Computed values

Within r2SCAN, Zn3Ta2O8 (C2/c) (temperature: 300, grain: 1) is found to have a lattice thermal conductivity along the most conductive direction at 300 K (BTE, r2SCAN) of 6.41 W m-1 K-1, an average lattice thermal conductivity κL at 300 K without isotope scattering (Boltzmann transport equation, r2SCAN) of 5.61 W m-1 K-1, a τ_4ph⁻¹/τ_tot⁻¹ for heat-carrying modes (r2SCAN-BTE, T = 300 K) of 7.2 %, a phonon MFP at 50% of cumulative κL at 300 K from the Boltzmann transport equation with r2SCAN of 96.9 nm, an aa component of the lattice thermal conductivity tensor at 300 K (BTE with r2SCAN force constants) of 6.28 W m-1 K-1 and a lattice thermal conductivity along the b axis at 300 K (BTE, r2SCAN) of 5.35 W m-1 K-1.

Within r2SCAN, the (103) surface of CaMn2Ge2 (I4/mmm) is found to have a WF of 4.01 eV.

Cr4SnS8 (F-43m) was studied in r2SCAN, where its bulk elastic modulus equals 60 GPa.

Within r2SCAN, Ti4InAlN2 (P-3m1) is found to have a volumetric mass density of 5.48 g/cm^3, an energy relative to competing phases of 6 meV atom⁻¹, an energy of cohesion of 5.53 eV atom⁻¹ and a D(EF) of 0.45 per eV per atom.

Within DD-RSH-CAM with spin-orbit coupling, Mg2ZnSe2S (Cmc21) is found to have a calculated energy by which the lowest direct gap exceeds the band gap with the DD-RSH-CAM functional of 0.00 eV.

Within r2SCAN, rock-salt HfC (Fm-3m) is found to have a formation energy from the elements of -1.09 eV atom⁻¹. Experimentally, it has a formation enthalpy of -55 kcal/mol, or -1.19 eV/atom (cubic face-centered).

The (100) surface of gamma-ZrH (P42/mmc) was studied in r2SCAN, where its surface formation energy equals 1.88 J/m^2.

The (010) face of Hf2NbIn (Cmcm) was studied in r2SCAN, where its surface formation energy equals 1.76 J/m^2.